First-principles data

formula, space group, functional, result
monoclinic Lu4N2Te2Se, No. 12, r2SCAN, mean nearest-neighbour (NN) distance of tellurium for a coordination number of 6 3.180 Å
monoclinic SrCa2TeSe2, No. 8, HSE06, mean nearest-neighbour (NN) distance of tellurium for a coordination number of 6 3.151 Å; mean nearest-neighbour (NN) distance of selenium for a coordination number of 6 3.080 Å